Simulation summary

According to DFT (PBEsol), polar orthorhombic (Pca21) Hf0.5Zr0.5O2 with Ca on 3.12% of the cation sites and compensating vacancies on 1.56% of the O sites ((001) film at +2% biaxial strain, one quasi-random Zr16Hf15CaO63 cell, uniform polarization reversal through the tetragonal structure) (remark: not checked against measurements; the tetragonal structure is no minimum here, so the path may pass by others) has an energy of the switched state relative to the initial state, with the dopant sites unchanged of 11.9 meV per formula unit and a Psp (half the switching charge along c) of 42.9 μC/cm². At the r2SCAN ΔSCF on r2SCAN+rVV10 geometries level, a C atom (bonded to H and 2 C, and to W of the surface; C-C 1.43 to 1.47 Å, C-surface W 2.20 Å; one of 3 alike) of intact adsorbed benzene on bare W(110) surface (coverage 0.88 per nm²) (remark: its lab check passed, but had no case like this) shows a C 1s core-level binding energy (CLBE, Fermi-level reference, aligned to one measured peak) of 283.83 eV. At the scalar-relativistic Hartree-Fock level, a free pair of neutral neon and gold atoms (lowest electronic state found, relative to the separate atoms) (remark: not checked against measurements) shows an energy relative to the separated atoms at R = 1.2 Å of 39.05 eV, an energy relative to the separated atoms at R = 1.3 Å of 24.98 eV, an energy relative to the separated atoms at R = 1.4 Å of 16.10 eV, an energy relative to the separated atoms at R = 1.5 Å of 10.53 eV, an energy relative to the separated atoms at R = 1.6 Å of 7.025 eV and an energy relative to the separated atoms at R = 1.8 Å of 3.343 eV. At the scalar-relativistic r2SCAN level, a free pair of neutral helium and tin atoms (lowest electronic state found, spin-unrestricted) shows a net unpaired electron count at an internuclear distance of 1.4 Å of 2, a net unpaired electron count at an internuclear distance of 1.5 Å of 2, a net unpaired electron count at an internuclear distance of 1.6 Å of 2, a net unpaired electron count at an internuclear distance of 1.8 Å of 2, a net unpaired electron count at an internuclear distance of 2 Å of 2 and a net unpaired electron count at an internuclear distance of 2.2 Å of 2. According to DFT (PBEsol), Bi3Ba2 (space group #71) (r2SCAN structure, axes a < b < c) (remark: without dispersion, so weakly bound layers or chains may lie too far apart) has a ρ₀λ product along a (constant mean free path approximation) of 36.4 ×10⁻¹⁶ Ω m², a ρ₀λ product along b (constant mean free path approximation) of 12.6 ×10⁻¹⁶ Ω m², a ρ₀λ product along c (constant mean free path approximation) of 155 ×10⁻¹⁶ Ω m² and a ρλ product (constant mean free path, from the direction-averaged conductivity) of 26.5 ×10⁻¹⁶ Ω m². According to CCSD(T)//PBE0-D3(BJ), the gas-phase reaction [GaH]2 → 2 GaH (remark: not checked against measurements) has a ΔH_diss at 298 K of 112.0 kJ/mol. According to RPBE on r2SCAN+rVV10 geometries, a single Pt atom on free-standing graphene with a mono-H-terminated divacancy (4 rim atoms, one H each) (remark: the same calculation in r2SCAN+rVV10 missed its lab check; the highest hop lies on one face, not in the crossing) has an ETS − E_free atom for penetration through the sheet of -0.63 eV and an energy relative to an adatom on the pristine sheet at the transition state for passing through of 0.46 eV. At the TASK on r2SCAN geometries level, the (111) ISF in GaSb (space group #216) (repeated every 50 Å) (remark: not checked against measurements; a shift away from the gap comes only from the repetition) shows a calculated narrowing of the energy gap Eg of 0.010 eV, a ΔE_VBM (E_VBM minus that of the perfect crystal) of 0.021 eV and a conduction band minimum relative to that of the pristine bulk of 0.010 eV. At the PBE0-D3(BJ)//ωB97X-D3(BJ) level, the ionizing collision of an electron with a free PHF2 molecule producing PF2 + H⁺ + 2e (remark: not checked against measurements) shows a thermodynamic energy threshold E_thr at 0 K of 16.63 eV. According to HISS, an O vacancy with 2 N in place of 2 O beside it near the interface of amorphous SiO2 on amorphous InGaZnO4 (model 2) (0.5 Å into the amorphous InGaZnO4 from interface 2) (remark: one site in one model; a metastable level in HSE06; includes a wider rearrangement of the stack; the same calculation in HSE06 missed its lab check) has a +1/0 CTL referenced to the VBM of amorphous InGaZnO4 of 1.59 eV. At the scalar-relativistic r2SCAN level, a free pair of neutral calcium and ruthenium atoms (lowest electronic state found, relative to the separate atoms) (remark: not checked against measurements) shows an energy relative to the separated atoms at R = 0.25 Å of 9225.4 eV, an energy relative to the separated atoms at R = 0.3 Å of 6143.1 eV, an energy relative to the separated atoms at R = 0.35 Å of 4181.0 eV, an energy relative to the separated atoms at R = 0.4 Å of 2903.2 eV, an energy relative to the separated atoms at R = 0.45 Å of 2086.2 eV and an energy relative to the separated atoms at R = 0.5 Å of 1537.6 eV. At the PBEsol + Boltzmann transport with electron-phonon scattering level, L12 Pt3Y (remark: the same calculation in r2SCAN missed its lab check) shows a phonon contribution to the electrical resistivity at 295 K of 13.8 μΩ·cm and an EMFP at 295 K (ρλ product / phonon-limited resistivity) of 7.53 nm.